Simulation summary

1. rutile SnO₂ (P4₂/mnm, No. 136), point defect Ca_Sn, spin magnetic moments of 2 and 1 μB in charge states 0 and -1, respectively: r2SCAN (remark: the spin is unsure; a lower electronic state was found; such energies were too low in their lab check) vertical luminescence energy for conduction-band electron capture, initial defect charge 0 1.36 eV, vertical optical ionization energy, hole to the valence band, initial charge state 0 0.41 eV